DFT results

AlAuTi in I4mm by DFT-HSE06 -> DOS within ~0.4 eV of E_F 0.391 states/eV per atom
SiC in Cm, C-site B (B_C) (site 3 of 7), x_B = 14.3% by DFT (LDA) -> DOS within ~0.4 eV of E_F 0.133 states/eV per atom
NiNbB in P-62m, Nb-site Hf (Hf_Nb), substitution level 1/9 by DFT-r2SCAN (remark: doubtful: the average over energy may be far from the value at the Fermi level itself, and can even change the other way) -> DOS within ~0.4 eV of E_F 0.583 states/eV per atom
La3LuCo2Sn5 in Cm by DFT-HSE06 -> calculated E_gap 0.00 eV
MnSnAgTe3(001) surface in P21/m, 9.3 Å slab by DFT-PBEsol -> electron work function 4.75 eV
Ni5Cu4 in I4/mmm by DFT-r2SCAN -> DOS within ~0.4 eV of E_F 1.340 states/eV per atom
ScY2Mg(110) surface in P4/mmm, 9.9 Å slab by optPBE-vdW -> electron work function 3.23 eV
VTiO4(110) surface in C2221, 4.6 Å slab by DFT-HSE06 -> net magnetization 0.17 μ_B/atom
Al6AsSb5(100) surface in C2, 12.9 Å slab by DFT (LDA) -> VBM depth below vacuum 5.10 eV
Co2ZrGe2 in I4/mmm, (100) surface, 5.7 Å film by DFT-r2SCAN -> surface formation energy 2.29 J m-2
TiPdGe in P63mc, (11-20) surface, 8.4 Å film by r²SCAN+rVV10 -> electron work function 4.45 eV
HfNbCoSi2 in C2/m, Zn substituting for Si (next to 3 Co, 4 Hf, 1 Nb and 1 Si), 1 in 12 by DFT-HSE06 -> DOS within ~0.4 eV of E_F 0.396 states/eV per atom